Simulation summary

Q: What does r2SCAN+rVV10 give for diffusion of the Si vacancy along the coincidence interface of tetragonal MoSi2(110) with two sheets of graphene (matched at 4:13 surface cells, rotated by 13.9°, graphene strained by 2.1% and 1.8%) (remark: the same calculation in r2SCAN missed its lab check; an idealized interface)?
A: The segregation energy of the defect from the MoSi₂ lattice interior (negative = trapped at the boundary) is -1.22 eV.

Task: estimate the PBEsol result for diffusion of the interstitial O along the coincidence interface of tetragonal MoSi2(110) with β-Si3N4(0001) (matched at 3:1 surface cells, rotated by 29.9°, Si3N4 strained by 3.1% and 2.8%) (remark: the same calculation in r2SCAN missed its lab check; an idealized interface; some host atoms leave their sites in the lowest form).
Answer: segregation energy of the defect from the MoSi₂ lattice interior (negative = trapped at the boundary) -3.53 eV

Task: estimate the PBEsol result for diffusion of the Si self-interstitial along the coincidence interface of tetragonal MoSi2(110) with Ti-terminated TiN(111) (surface cell ratio 4:9, misorientation 0.1°, ε1 = 0.9% and ε2 = 0.6% in TiN) (remark: the same calculation in r2SCAN missed its lab check; an idealized interface).
Answer: segregation energy of the defect from the MoSi₂ lattice interior (negative = trapped at the boundary) -1.80 eV

Q: What does RPBE give for diffusion of the Si self-interstitial along the coincidence interface of tetragonal MoSi2(110) with Ta-terminated WC-type TaN(0001) (surface cell ratio 4:9, misorientation 0.1°, ε1 = 2.8% and ε2 = 2.5% in TaN) (remark: the same calculation in r2SCAN missed its lab check; an idealized interface)?
A: The segregation energy of the defect from the MoSi₂ lattice interior (negative = trapped at the boundary) is -1.90 eV.

Task: estimate the RPBE result for diffusion of the interstitial B along the (211) twin boundary in C11b MoSi2 (remark: not checked against measurements; some host atoms leave their sites in the lowest form).
Answer: segregation energy of the defect from the MoSi₂ lattice interior (negative = trapped at the boundary) -1.15 eV